Calculated properties

| Formula | Symmetry | System | Theory | Result |
|---|---|---|---|---|
| In2 N1 Ni6 | No. 225 | - | DFT (r2SCAN) | lattice constant a 7.531 Å; density 9.265 g/cm³; mean distance to the nearest neighbour 2.063 Å |
| Au1 Cu1 Rh1 Sc1 | No. 47 | fixed ScRhPtAu cell | DFT-PBEsol | electron-phonon coupling constant λ 0.098; electrons' mean free path at 300 K 32.82 nm |